Computed values

Formula, System, Method, Remark, Result
surface step SiClOH(ads) → OH(ads) + SiCl(ads) on CsCl-structured RuSi(110) with mixed Ru/Si termination, -, harmonic transition-state theory on rev-vdW-DF2, this method missed its lab check on barriers, log10 of the forward rate constant in s⁻¹ at 200 °C -0.4; log10 of the forward rate constant in s⁻¹ at 300 °C 1.8; log10 of the forward rate constant in s⁻¹ at 400 °C 3.4; log10 of the backward rate constant in site⁻¹ s⁻¹ at 300 °C and unit coverages 8.5
the reaction CH3OH* → CH3O* + H* on Rh(211), -, harmonic transition-state theory on rev-vdW-DF2, this method missed its lab check on barriers, log10 of the forward rate constant in s⁻¹ at 200 °C 9.2; log10 of the forward rate constant in s⁻¹ at 300 °C 9.9; log10 of the forward rate constant in s⁻¹ at 400 °C 10.3; log10 of the backward rate constant in site⁻¹ s⁻¹ at 300 °C and unit coverages 4.9; log₁₀ of the surface reaction probability per collision from the gas phase at 300 °C -0.1
reaction Ru(MeCp)* → Ru(cyclo[C(CH2)CHCHCHCH])* + H* on Ru(0001), -, harmonic transition-state theory on r2SCAN+rVV10//rev-vdW-DF2, the same calculation in rev-vdW-DF2 missed its lab check on barriers, log10 of the forward rate constant in s⁻¹ at 200 °C 5.7; log10 of the forward rate constant in s⁻¹ at 300 °C 6.8; log10 of the forward rate constant in s⁻¹ at 400 °C 7.6; log10 of the backward rate constant in site⁻¹ s⁻¹ at 300 °C and unit coverages 4.8
Ta(NH3)F4* → Ta(NH2)(HF)F3* on the N-terminated ε-TaN(10-11) surface, -, harmonic transition-state theory on rev-vdW-DF2, "this method missed its lab check on barriers; only an estimate, as no saddle converged", log10 of the forward rate constant in s⁻¹ at 200 °C -9.3; log10 of the forward rate constant in s⁻¹ at 300 °C -5.2; log10 of the forward rate constant in s⁻¹ at 400 °C -2.3; decadic logarithm of the backward rate coefficient in s⁻¹ at 300 °C 2.1
CHNH(a) → CNH(a) + H(a) on the Mo(110) facet, -, harmonic transition-state theory on rev-vdW-DF2, this method missed its lab check on barriers, log10 of the forward rate constant in s⁻¹ at 200 °C 2.6; log10 of the forward rate constant in s⁻¹ at 300 °C 4.5; log10 of the forward rate constant in s⁻¹ at 400 °C 5.9; log10 of the backward rate constant in site⁻¹ s⁻¹ at 300 °C and unit coverages 3.1
decomposition of surface-bound CH2C to surface-bound CHC and H on Ir(111) with 7.8 coadsorbed O atoms per nm², cell cross-section 1.03 nm^2, harmonic transition-state theory on r2SCAN+rVV10//rev-vdW-DF2, the same calculation in rev-vdW-DF2 missed its lab check on clean surfaces' barriers, log10 of the forward rate constant in s⁻¹ at 200 °C -5.2; log10 of the forward rate constant in s⁻¹ at 300 °C -1.9; log10 of the forward rate constant in s⁻¹ at 400 °C 0.5; log10 of the backward rate constant in site⁻¹ s⁻¹ at 300 °C and unit coverages 7.0
the reaction TiI3* → TiI2* + I* on Si-terminated C49-TiSi2(021) (axes a < c < b), -, harmonic transition-state theory on optB88-vdW//rev-vdW-DF2, the same calculation in rev-vdW-DF2 missed its lab check on barriers, log10 of the forward rate constant in s⁻¹ at 200 °C 10.0; log10 of the forward rate constant in s⁻¹ at 300 °C 10.4; log10 of the forward rate constant in s⁻¹ at 400 °C 10.7; log10 of the backward rate constant in site⁻¹ s⁻¹ at 300 °C and unit coverages 7.1
SiH3SiH2* → SiH3* + SiH2* on Si-terminated CoSi2(111), -, harmonic transition-state theory on rev-vdW-DF2, this method missed its lab check on barriers; a bond is so stretched that an adsorbate may be little more than its pieces; no saddle was found on the path, log10 of the forward rate constant in s⁻¹ at 200 °C 12.4; log10 of the forward rate constant in s⁻¹ at 300 °C 12.6; log10 of the forward rate constant in s⁻¹ at 400 °C 12.8
reaction Al(C2H5)(acac)* → Al(C2H5)* + acac* on Al-terminated θ-CuAl2(001), acac: acetylacetonate, harmonic transition-state theory on optB88-vdW//rev-vdW-DF2, the same calculation in rev-vdW-DF2 missed its lab check on barriers; DFT didn't follow the whole path, log10 of the forward rate constant in s⁻¹ at 200 °C 3.4; log10 of the forward rate constant in s⁻¹ at 300 °C 5.0; log10 of the forward rate constant in s⁻¹ at 400 °C 6.1
reaction Ti(N(CH3)2)2* → Ti(N(CH3)2)* + N(CH3)2* on N/Ti-terminated TiN(100), -, harmonic transition-state theory on rev-vdW-DF2, this method missed its lab check on barriers, log10 of the forward rate constant in s⁻¹ at 200 °C -9.1; log10 of the forward rate constant in s⁻¹ at 300 °C -5.3; log10 of the forward rate constant in s⁻¹ at 400 °C -2.7; log10 of the backward rate constant in site⁻¹ s⁻¹ at 300 °C and unit coverages 8.6
CHCHC(CHC)CHC(a) → CCHCCHC(a) + C2H2(a) on the nickel (111) surface, -, harmonic transition-state theory on RPBE//rev-vdW-DF2, -, log10 of the forward rate constant in s⁻¹ at 200 °C 4.0; log10 of the forward rate constant in s⁻¹ at 300 °C 5.6; log10 of the forward rate constant in s⁻¹ at 400 °C 6.7; log10 of the backward rate constant in site⁻¹ s⁻¹ at 300 °C and unit coverages 3.6
the reaction CO* → C* + O* on Al/Ni-terminated NiAl(110), -, harmonic transition-state theory on RPBE//rev-vdW-DF2, -, log10 of the forward rate constant in s⁻¹ at 200 °C -9.4; log10 of the forward rate constant in s⁻¹ at 300 °C -5.7; log10 of the forward rate constant in s⁻¹ at 400 °C -3.1; log10 of the backward rate constant in site⁻¹ s⁻¹ at 300 °C and unit coverages -2.3; log₁₀ of the surface reaction probability per collision from the gas phase at 300 °C -13.8